1. RbScTe$_{2}$ (R-3m), (11-20) face, 8.5 Å thick layer: DFT-LDA (remark: doubtful: it includes the strain energy of another functional's geometry) surface formation energy 0.5 J/m²
2. scheelite ScVO$_{4}$, (1 0 1) face, 8.8 Å thick layer: MACE-MPA-0 (machine-learned potential) surface formation energy 0.6 J/m²
3. Sc$_{2}$RuSn (P4/mmm), (1 1 0) face, 4.5 Å thick layer: HSE03 (remark: doubtful: it includes the strain energy of another functional's geometry) surface formation energy 1.4 J/m²
4. MgZn$_{2}$SSe$_{2}$ (Imm2), (1 0 0) face, 9.9 Å thick layer: N12 (remark: doubtful: it includes the strain energy of another functional's geometry) surface formation energy 0.3 J/m²
5. Fe$_{2}$Ni$_{3}$Cu (P4/mmm), (1 1 0) face, 3.5 Å thick layer: EAM (force field) surface formation energy 1.7 J/m²
6. CoAuSn4 (P4/mmm), (101) surface, 14.8 Å film: BEEF-vdW (remark: doubtful: it includes the strain energy of another functional's geometry) surface formation energy 0.4 J/m²
7. Ca$_{2}$MgO$_{3}$ (Immm), (0 1 0) face, 11.6 Å thick layer: MS-PBEl (remark: doubtful: it includes the strain energy of another functional's geometry) surface formation energy 0.6 J/m²
8. Fe$_{2}$Ir (C2/m), (1 0 0) face, 16.7 Å thick layer: MACE-MPA-0 (machine-learned potential) surface formation energy 2.7 J/m²